low-density non-crystalline InGaZnO₄ (mass density 5.24 g/cm³), Zn atom (bonded to 4 O; 2.52 Å from the defect) at interstitial H (charge -1; as a hydroxyl; nearest metals Ga at 2.4 Å, Zn at 2.5 Å, Ga at 3.1 Å, Ga at 3.6 Å and Zn at 3.6 Å)
functional: LAK on r2SCAN geometries
remark: such values missed their lab check; a learned potential made the glass; it may ionize in a larger cell; metals trap two of the electrons, and in HSE06 such forms are almost never as stable as charge +1; includes a lasting rearrangement of the glass
quadrupole coupling C_Q of ⁶⁷Zn: 20.4 MHz